Simulation summary

N2H4(ads) → NH2NH(ads) + H(ads) on chd-precovered (1.9 nm⁻²) Ru(0001) (1.59 nm² cell, chd: 1,3-cyclohexadiene) was studied in rev-vdW-DF2 (remark: not checked against measurements), where its reaction energy for separately adsorbed reactants and products equals -0.85 eV.
Within ωB97M-V/SMD//B3LYP-D4 with no outer waters, the aqueous equilibrium [WO3(OH)]⁻ + C7H6O3 ⇌ [WO2(C7H4O3)(OH)(H2O)]⁻ (ligand, in any protonation state: salicylate) (remark: not checked against measurements, and ωB97M-V/SMD's mean absolute error on binding constants is 9.3 log units) is found to have a log Keq at 25 °C of 1.9 and a standard molar Gibbs energy of reaction at 25 °C of -11.0 kJ mol⁻¹.